SevenNet-l3i5 (machine-learned potential) predicts that Cu2Se5Sr2Zr (C2/m, #12) has a shear modulus (Hill average) of 20.13 GPa, a Young's modulus (Hill average) of 52.86 GPa, a Poisson's ratio (Hill average) of 0.313, a longitudinal speed of sound in a polycrystal of 3.673 km/s, a transverse speed of sound in a polycrystal of 1.917 km/s and an elastic Debye temperature of 221.7 K. DFT (r2SCAN) gives Al3Ga3N5P (Pmm2, #25) a lattice constant a of 3.270 Å, a lattice constant b of 3.275 Å, a lattice constant c of 13.64 Å, a density of 4.446 g/cm³, a mean distance to the nearest neighbour of 1.962 Å and a shortest distance from Ga to its first shell of neighbours of 1.964 Å. r²SCAN+D3(BJ) gives WSnS2Se2 (R3m) (at 1.5 GPa) a change in volume of -3.624 %. hybrid DFT (HSE06) predicts that IrO6Sr2Zr (C2/m, #12) (at 4 GPa) has a largest spin moment on one atom of 0.577 μB. DFT (r2SCAN) predicts that Co3Ni3Ru2Ta2Ti2 (Cm, #8) has a formation energy of -0.2 eV per atom. DFT-PBEsol gives Co2Ni3Pd (P2/m, #10) a calculated band gap of 0.0 eV. DFT (r2SCAN) predicts that LiLuNiPb (F-43m, #216) ((001) in-plane biaxial strain of +0.5%) has a hole mass (harmonic mean over directions) of 0.216 m_e, an energy relative to the unstrained cell of 0.417 meV/atom and a mean in-plane stress, positive in tension of 0.766 GPa. PET-OMat-S (machine-learned potential) gives Ba6Se4S (C2/m) (-1% biaxial strain in the (100) plane) an energy relative to the unstrained cell of 1.255 meV/atom and a mean in-plane stress, positive in tension of -0.515 GPa. DFT-PBEsol predicts that CoRhAu (P4/nmm) has a density of states within about 0.2 eV of the Fermi level of 1.326 states/eV per atom, a spin polarisation near the Fermi level of -21.54 %, a largest spin moment on one atom of 1.708 μB and an orbital moment of the most magnetic element of 0.061 μB. DFT-PBEsol predicts that Co5Mo (Cmmm, #65) has a formation energy of 0.0 eV per atom. DFT-PBEsol gives H6LiMnRb2 (P-3m1, #164) an elastic constant C44 of 5.18 GPa, a largest spin moment on one atom of 2.043 μB, a magnetocrystalline anisotropy (positive for an easy axis) of -0.077 meV/atom, a magnetocrystalline anisotropy per volume (positive for an easy axis) of -0.862 MJ/m³, a Poisson's ratio (Hill average) of 0.246 and a longitudinal speed of sound in a polycrystal of 3.359 km/s. DFT (LDA) predicts that Co9ZnGa2 (P4/mmm) (-4.5% biaxial strain in the (001) plane) has a density of states within about 0.4 eV of the Fermi level of 1.480 states/eV per atom, a spin polarisation near the Fermi level of -60.55 % and a largest spin moment on one atom of 1.486 μB.